Simulation summary

| formula | symmetry | theory | result |
|---|---|---|---|
| Ba2SrCaPd | P4/mmm | r2SCAN meta-GGA | plasma frequency ω_p 2.53 eV; Fermi velocity v_F (rms) 3.72 ×10⁵ m/s; ρ·λ 31.7 ×10⁻¹⁶ Ω m²; min. plasma freq. 2.47 eV; Drude plasma energy (maximum over directions) 2.65 eV; resistivity–mean free path product along the best axis 28.3 ×10⁻¹⁶ Ω m² |
| V7Au | I4/mmm | r2SCAN meta-GGA | V-3d N(E_F) per eV per V atom 0.66; Au-5d N(E_F) per eV per Au atom 0.13 |
| AsIrSc | P-62m | r2SCAN meta-GGA | unscreened free-carrier plasma energy ħω_p 2.65 eV; minimum unscreened ħω_p over polarizations 1.67 eV; lowest plasmon frequency 20.36 eV; solar-weighted absorptance of an optically thick sample 51 %; T_vis of a 10 nm film 29 %; spectral width of the indefinite-permittivity range 0.00 eV |
| Ce3FeSe8Tl3 | R-3m | r²SCAN+rVV10 | formation energy per atom -1.2 eV atom⁻¹ |